| Formula | Symmetry | System | Theory | Remark | Result |
|---|---|---|---|---|---|
| Zn₂SeTe(112̄0) surface | R3m | film thickness 6.3 Å | GGA-PBE | - | mean distance to the nearest neighbour 2.486 Å; distance between the film's outermost nuclei 4.742 Å; shortest distance between two atoms 2.414 Å |
| Hg₃ZnCd₄Se₈ | Cm | - | r²SCAN | doubtful: it includes the strain energy of another functional's geometry | energy of mixing from CdHgSe2 and CdZnSe2 in the Pmn21 structure 3.407 meV/atom |
| hexagonal-diamond Ge | - | - | r²SCAN+rVV10 | doubtful: so small a gap may close between the k-points | theoretical band gap 0.05 eV |
| Ti₂ZrHfSi₈ | C222 | Zr_Si[0] defect (next to 2 Hf, 5 Si, 2 Ti and 1 Zr), relative to the pure elements, supercell of 36 atoms | PET-OMat-S (machine-learned potential) | - | formation energy 0.85 eV |
| BiSbSTe2 | - | sheet | HSE | - | electron affinity 4.21 eV |
| NbSiC₂(101̄0) surface | P6₃mc | film thickness 5.5 Å | DFT-LDA | - | surface energy 1.90 J/m2 |
| CdTe(110) surface | - | film thickness 11.7 Å | GGA-PBE | - | mean distance to the nearest neighbour 2.826 Å; distance between the film's outermost nuclei 9.780 Å; shortest distance between two atoms 2.804 Å |
| IrO₂ | - | (100) thin film, ~11 Å thick, outermost O replaced by S | RPBE | - | density of states within about 0.2 eV of the Fermi level 0.624 states/eV per atom |